{"formula": "Ga2AsCl", "sg": "Pmn21", "case": "(010) surface, 8.4 Å film", "xc": "PBEsol", "remark": "doubtful: the cell's symmetry or starting geometry may have kept it from a lower structure", "mean nearest-neighbour distance [angstrom]": 2.475, "film thickness t from the outermost nuclear positions [angstrom]": 8.289, "shortest interatomic distance [angstrom]": 2.421}